DFT results

F6 Ga1 Sr1 (No. 166) was studied in r2SCAN, where its d(log moment)/d(log volume) equals 0.05 and its hydrostatic bulk modulus equals 71.8 GPa.

Mn4 Rh1 S8 (No. 12) was studied in r2SCAN, where its d(log moment)/d(log volume) equals 0.51 and its hydrostatic bulk modulus equals 56.4 GPa.

Cr1 Rh1 V2 (No. 123) was studied in r2SCAN, where its d(log moment)/d(log volume) equals 5.52 and its hydrostatic bulk modulus equals 155 GPa.

Within r2SCAN, TaMn2Ga5 (I4/mmm) is found to have a d(log moment)/d(log volume) of 1.20 and a hydrostatic bulk modulus of 109 GPa.

Within r2SCAN, B2 Hf1 V4 (No. 65) is found to have a d(log moment)/d(log volume) of 15.6 and a hydrostatic bulk modulus of 203 GPa.

Al6 Fe6 Y1 (No. 71) was studied in r2SCAN, where its d(log moment)/d(log volume) equals 1.51 and its hydrostatic bulk modulus equals 120 GPa.

Cu6 Ni1 Rh2 (No. 2) was studied in r2SCAN, where its d(log moment)/d(log volume) equals 3.32 and its hydrostatic bulk modulus equals 189 GPa.

B2 Fe1 Y1 (No. 62) was studied in r2SCAN, where its d(log moment)/d(log volume) equals 2.20 and its hydrostatic bulk modulus equals 133 GPa.

Within r2SCAN, Ge2 La2 Mn2 N1 (No. 12) is found to have a d(log moment)/d(log volume) of 0.50 and a hydrostatic bulk modulus of 79.7 GPa.

Within r2SCAN, Cd1 O6 Pt1 Rh2 (No. 65) is found to have a d(log moment)/d(log volume) of 1.72 and a hydrostatic bulk modulus of 208 GPa.

Within r2SCAN, Cu1 La2 Y1 (No. 99) is found to have a d(log moment)/d(log volume) of 0.88 and a hydrostatic bulk modulus of 39.1 GPa.

Co3 Ga4 Pd1 (No. 47) was studied in r2SCAN, where its d(log moment)/d(log volume) equals 1.59 and its hydrostatic bulk modulus equals 170 GPa.